* AgGeIrO6 [C2/c]: r2SCAN meta-GGA mean Bader effective charge Q<sub>B</sub> of Ag 1.15 e, mean Bader effective charge Q<sub>B</sub> of Ge 2.51 e, mean Bader effective charge Q<sub>B</sub> of Ir 2.26 e, mean Bader effective charge Q<sub>B</sub> of O -0.99 e
* Sc<sub>2</sub>Co<sub>2</sub>Si [Immm]: r2SCAN meta-GGA mean Bader effective charge Q<sub>B</sub> of Sc 1.51 e, mean Bader effective charge Q<sub>B</sub> of Co -1.12 e, mean Bader effective charge Q<sub>B</sub> of Si -0.80 e